We ran WC on AlScN2 in R-3m (remark: doubtful: it includes the strain energy of another functional's geometry) and found that its enthalpy of formation is -1.89 eV per atom.

When stishovite (silicon dioxide) is calculated with LDA, the enthalpy of formation is -3.06 eV per atom. In experiments on it, the formation enthalpy is -874.4 kJ/mol (stishovite, 298 K).

When HfGe2Si3N8 in Cm is calculated with PBEsol, the enthalpy of formation is -0.75 eV per atom.

When TaCrC2 in R-3m is calculated with PW91 (remark: doubtful: it includes the strain energy of another functional's geometry), the enthalpy of formation is -0.29 eV per atom.

When Sn4MgGeO6 in Pmm2 is calculated with r2SCAN (remark: doubtful: it includes the strain energy of another functional's geometry), the enthalpy of formation is -1.49 eV per atom.

We ran PBEsol on ZnMg3O4 in Cmmm and found that its enthalpy of formation is -2.47 eV per atom.

When AuSn2 in Fm-3m is calculated with PBEsol, the enthalpy of formation is -0.15 eV per atom. In the lab, AuSn2 (ε, Pbca) shows a formation enthalpy of -42.43 kJ/mol (273 K).

We ran PBEsol on PbSrBa2O in P4/mmm and found that its enthalpy of formation is -1.44 eV per atom.